Computed values

Task: estimate the PBEsol result for LaYAl2O6 (R-3, no. 148) (2 + 2 superlattice).
Answer: formation energy -3.44 eV/atom